hexagonal GaPtZr (P-62m) by HSE06 (remark: not checked against measurements; the lattice has imaginary phonons at 295 K in one or more functionals) => (ρ₀λ)_a, constant mean free path 548 ×10⁻¹⁶ Ω m², product of bulk resistivity and electron mean free path for current along c, with constant mean free path 9.62 ×10⁻¹⁶ Ω m², ρλ averaged over directions at constant λ 27.9 ×10⁻¹⁶ Ω m²
dangling bond on an N atom bonded to two Al and one Ga, near SiO2/polar-Al0.25Ga0.75N interfaces, 0.8 Å into the Al0.25Ga0.75N from interface 2, the N face, (000-1), of Al0.25Ga0.75N against SiO2, total charge 0, reaction: N-H + H′2 → N-H′ + HH′ by HISS + transition-state theory with a kT/h prefactor (remark: one path at one site in one model; not checked against measurements) => common logarithm of the forward rate coefficient in s⁻¹, with zero-point correction, at 125 °C -8.5, common logarithm of the forward rate coefficient in s⁻¹, with zero-point correction, at 400 °C 0.5, log10 k_r (s⁻¹, ZPE-corrected, T = 125 °C) -8.5, log10 k_r (s⁻¹, ZPE-corrected, T = 400 °C) 0.5
Mo-site-doped 2H-MoS2 (P63/mmc) with an atomic ratio Re/(Mo + Re) of 4.17% (7.7×10²⁰ cm⁻³), bulk layered structure, periodically repeated neutral impurities, r2SCAN+rVV10 lattice of the pure host, spin-orbit coupling not included by r²SCAN on r²SCAN+rVV10 geometries (remark: not checked against measurements) => ΔE of the lowest split CBM level (doped minus undoped) -0.067 eV, spectral weight of the lowest level of the split conduction band edge 57 %, shift of the second-lowest split CBM level upon doping -0.009 eV, spectral weight (split conduction band edge, 2nd-lowest level) 38 %
non-crystalline In-Ga oxide of metal composition In:Ga = 1:2, Ga atom (bonded to 4 O; 3.70 Å from the defect) at an O vacancy holding one H (charge -1; as H on metal; the missing O was bonded to 3 Ga; nearest metals Ga at 1.9 Å, Ga at 2.1 Å, Ga at 2.4 Å, Ga at 2.7 Å and Ga at 3.4 Å) by r²SCAN (remark: not checked against measurements; a learned potential made the glass; it may ionize in a larger cell; metals trap two of the electrons, and in HSE06 such forms are almost never as stable as charge +1; without the cell's charged background, about 0.2 eV higher per unit of positive charge; with the core hole its sign may differ) => initial-state gallium 1s core-electron binding energy minus its mean value in the film without defects 0.12 eV, initial-state Ga 1s core-level binding energy shift relative to the same atom in the defect-free structure 0.38 eV
wurtzite AlN, germanium-germanium pair (Ge_Al–Ge_Al), charge -1, spin 1/2, about Cs symmetry, nucleus: Al with 4 N at 1.87 to 1.89 Å, 3.24 Å from the atom with the most spin, mean of 2 alike by r²SCAN on HSE06 geometries (remark: this charge is never the stable one) => ²⁷Al C_Q 1.66 MHz, Voronoi atomic spin population ρ 0.012 electrons
non-crystalline Ga-Zn oxide of metal composition Ga:Zn = 2:1, Zn atom (bonded to 4 O; 3.54 Å from the defect) at interstitial H (charge +1; as a hydroxyl; nearest metals Zn at 2.3 Å, Ga at 2.4 Å, Ga at 2.9 Å, Zn at 3.0 Å and Ga at 3.1 Å) by r²SCAN (remark: such values missed their lab check; a learned potential made the glass; includes a lasting rearrangement of the glass) => ⁶⁷Zn NMR quadrupolar coupling parameter C_Q 38.5 MHz, electric field gradient asymmetry parameter 0.30
non-crystalline In-Ga oxide of metal composition In:Ga = 3:1, In atom (neighbours O at 2.10, 2.20, 2.20, 2.20 and 2.39 Å; H at 1.89 Å; nearest metal In at 3.04 Å; 1.89 Å from the defect) at an O vacancy holding one H (charge +1; as H on metal; the missing O was bonded to 3 In and 1 Ga; nearest metals In at 2.1 Å, In at 2.1 Å, Ga at 2.4 Å, In at 2.6 Å and In at 3.6 Å) by r²SCAN (remark: not checked against measurements; a learned potential made the glass; without the cell's charged background, about 0.2 eV higher per unit of positive charge; with the core hole its sign may differ) => initial-state indium 1s core-electron binding energy minus its mean value in the film without defects 0.50 eV, initial-state In 1s core-level binding energy shift relative to the same atom in the defect-free structure 0.22 eV
excess Y atom dissolved in fluorosilicate glass (SiOF) at 7% F, ground-state site in each structural model, averaged over models by r²SCAN (remark: not checked against measurements; the glass is a bond-switching model; charge or spin leaves the guest in some cells) => (1+/0) CTL above the VBM 5.11 eV
Si(100)-(2×1), with one OH and one H on each dimer, and every OH on the same side of the row, Br atom (bonded to Ti; one of 4 alike) of intact adsorbed TiBr4, coverage 0.85 per nm² by r²SCAN on r²SCAN+rVV10 geometries (remark: the surface is metastable, as it has a lower form; less sure, as electrons probably drifted into a level that the hole pulls down) => net Bader charge of the core-ionized bromine atom, core-hole charge included 0.12 e, ΔN_Bader of the adsorbate (core-hole state minus ground state, overestimates charge transfer) 0.22
Si3Ge (P-4m2) with B on 0.521% of the Si sites (1.9×10²⁰ cm⁻³), ordered alloy, periodic array of neutral dopants, site beside 4 Si, at the undoped r2SCAN lattice, site symmetry -42m, no spin-orbit coupling by TASK on r²SCAN geometries (remark: not checked against measurements; another form is close in energy, and other methods may prefer it) => depth of the Fermi level below the VBM 0.136 eV, conduction band edge energy measured from the Fermi level 0.873 eV
α-Al2O3 (R-3c), aluminum-site iridium (Ir_Al), charge -3, spin 1/2, about C1 symmetry, nucleus: O with 4 Al at 1.84 to 2.02 Å, 2.76 Å from the atom with the most spin by HSE06 (remark: this charge is never the stable one) => smallest-magnitude principal value of the ¹⁷O hyperfine tensor -68.0 MHz, ¹⁷O HFC principal value A_ii (second largest in magnitude) -68.1 MHz, ¹⁷O principal hyperfine coupling constant (largest in magnitude) -96.0 MHz, core spin-polarisation contribution to A_iso(¹⁷O) 6.41 MHz
amorphous In2O3 (a-In2O3), In atom (bonded to 6 O; 3.62 Å from the defect) at two interstitial H from a split H2 (charge 0; as one H on metal and a hydroxyl; the metals nearest to either H are In at 1.9 Å, In at 2.1 Å, In at 2.6 Å, In at 2.6 Å and In at 3.1 Å) by HSE06 on r²SCAN geometries (remark: such values missed their lab check, which had only other elements; a learned potential made the glass; includes a lasting rearrangement of the glass) => QCC C_Q for In-115 -117 MHz